Computed values

With DFT-r2SCAN, we obtain for monoclinic B2 Lu2 Na2 O10 Te1 (space group P2<sub>1</sub>/c) an electrons per atom (filled shells, Lu 5d) of 1.2, a band centre from the valence band top (filled shells, Lu 5d) of -2.88 eV, an electrons per atom (filled shells, Lu 4f) of 14, a band centre from the valence band top (filled shells, Lu 4f) of -1.45 eV, an electrons per atom (filled shells, B 2p) of 1.0 and a band centre from the valence band top (filled shells, B 2p) of -4.20 eV.
Calculations on rhombohedral As1 Sb2 Te1 (space group R-3m) with r²SCAN+rVV10 yield an electrons per atom (filled shells, As 4p) of 3.5, a band centre from the Fermi level (filled shells, As 4p) of -3.69 eV, an electrons per atom (filled shells, Te 5s) of 1.9, a band centre from the Fermi level (filled shells, Te 5s) of -11.84 eV, an electrons per atom (filled shells, Te 5p) of 4.1 and a band centre from the Fermi level (filled shells, Te 5p) of -3.57 eV.
Calculations on orthorhombic Pt1 Sn4 Y2 (space group Amm2) with DFT-r2SCAN yield an electrons per atom (filled shells, Sn 5p) of 2.8 and a band centre from the Fermi level (filled shells, Sn 5p) of -3.09 eV.
With DFT-r2SCAN, we obtain for Sc3AuGe3 (space group C2/m) an electrons per atom (filled shells, Ge 4p) of 3.2 and a band centre from the Fermi level (filled shells, Ge 4p) of -3.37 eV.
Calculations on tetragonal ordered SrAg<sub>2</sub>Sn<sub>0.5</sub>Ge<sub>1.5</sub> (space group P-4m2) with DFT-r2SCAN yield an electrons per atom (filled shells, Ag 4d) of 9.8, a band centre from the Fermi level (filled shells, Ag 4d) of -5.14 eV, an electrons per atom (filled shells, Sn 5s) of 1.6, a band centre from the Fermi level (filled shells, Sn 5s) of -7.20 eV, an electrons per atom (filled shells, Sn 5p) of 3.0 and a band centre from the Fermi level (filled shells, Sn 5p) of -2.85 eV.
With DFT-r2SCAN, we obtain for Ba3Ni4Ga4 (space group I-43m) an electrons per atom (filled shells, Ba 5p) of 5.9, a band centre from the Fermi level (filled shells, Ba 5p) of -13.63 eV, an electrons per atom (filled shells, Ni 3d) of 8.9, a band centre from the Fermi level (filled shells, Ni 3d) of -1.76 eV, an electrons per atom (filled shells, Ga 4s) of 1.6 and a band centre from the Fermi level (filled shells, Ga 4s) of -6.18 eV.
Calculations on monoclinic S1 Te2 Y6 (space group C2/m) with r²SCAN+rVV10 yield an electrons per atom (filled shells, Y 4d) of 2.2, a band centre from the Fermi level (filled shells, Y 4d) of -1.80 eV, an electrons per atom (filled shells, Te 5s) of 1.6, a band centre from the Fermi level (filled shells, Te 5s) of -12.65 eV, an electrons per atom (filled shells, Te 5p) of 4.4 and a band centre from the Fermi level (filled shells, Te 5p) of -4.44 eV.
With DFT-r2SCAN, we obtain for cubic Ga1 Li1 Mg2 (space group Fm-3m) an electrons per atom (filled shells, Ga 4s) of 1.6, a band centre from the Fermi level (filled shells, Ga 4s) of -6.71 eV, an electrons per atom (filled shells, Ga 4p) of 4.0 and a band centre from the Fermi level (filled shells, Ga 4p) of -2.58 eV.
Calculations on orthorhombic O6 Pd1 Pt2 Zn1 (space group Cmmm) with DFT-r2SCAN yield an electrons per atom (filled shells, Zn 3d) of 10, a band centre from the valence band top (filled shells, Zn 3d) of -5.66 eV, an electrons per atom (filled shells, Pd 4d) of 8.5, a band centre from the valence band top (filled shells, Pd 4d) of -2.66 eV, an electrons per atom (filled shells, Pt 5d) of 7.6 and a band centre from the valence band top (filled shells, Pt 5d) of -4.35 eV.
Calculations on monoclinic Cl1 O3 Ti1 Tm1 (space group C2/m) with DFT-r2SCAN yield an electrons per atom (filled shells, Tm 5d) of 1.2, a band centre from the valence band top (filled shells, Tm 5d) of -2.34 eV, an electrons per atom (filled shells, Ti 3d) of 1.9, a band centre from the valence band top (filled shells, Ti 3d) of -2.83 eV, an electrons per atom (filled shells, O 2p) of 4.9 and a band centre from the valence band top (filled shells, O 2p) of -1.92 eV.
Calculations on cubic Na3SbSe4 (space group I-43m) with r²SCAN+rVV10 yield an electrons per atom (filled shells, Sb 5s) of 1.4, a band centre from the valence band top (filled shells, Sb 5s) of -10.28 eV, an electrons per atom (filled shells, Sb 5p) of 2.7, an electrons per atom (filled shells, Se 4p) of 4.8 and a band centre from the valence band top (filled shells, Se 4p) of -1.78 eV.
Calculations on tetragonal Au4 Tm1 (space group I4/m) with DFT-r2SCAN yield an electrons per atom (filled shells, Tm 5d) of 2.4, a band centre from the Fermi level (filled shells, Tm 5d) of -3.41 eV, an electrons per atom (filled shells, Au 5d) of 9.7 and a band centre from the Fermi level (filled shells, Au 5d) of -4.69 eV.